Simulation summary

We ran r2SCAN+rVV10 on hcp Os(0001) on a 1T-PtTe2(0001) substrate and found that its W_sep is 1.96 J m⁻², its shortest distance across the interface is 2.64 Å and its contact potential difference is 1.02 eV.
When chalcopyrite ZnSnSb2(110) on a zinc-blende ZnTe(110) substrate is calculated with r2SCAN+rVV10, the W_sep is 1.01 J m⁻², the minimum film–substrate interatomic distance is 2.57 Å and the interface dipole is -0.01 eV.
We ran r2SCAN+rVV10 on rhombohedral MoS2(0001) on a monoclinic As2S3(010) substrate and found that its W_sep is 0.28 J m⁻², its shortest distance across the interface is 3.16 Å and its interface dipole is 0.04 eV.
When tetragonal CdAs2(110) on a monoclinic SrAl4O7(100) substrate is calculated with r2SCAN+rVV10, the W_sep is 0.69 J m⁻², the shortest distance across the interface is 2.23 Å and the interface dipole is 2.19 eV.